Cl on N's site beside Cl on N's site in free-standing monolayer h-BN was studied in rev-vdW-DF2 (remark: the conduction band edge is a weakly bound state; such values missed their lab check), where its (+1/0) defect level below the bottom of the conduction band equals 5.10 eV.
Within HSE06 (relaxed in HSE06), a single F-for-O substitution in an amorphous InGaZnO$_4$ model obtained by cooling at 3 K ps⁻¹ (at an O site originally bonded to Zn at 1.96 Å, Ga at 2.02 Å, In at 2.19 Å, In at 2.26 Å) (remark: a learned potential made the glass; not checked against measurements; one site in one model; one of its charges may have a lower form) is found to have a (+1/-1) defect level below the bottom of the conduction band of -0.60 eV.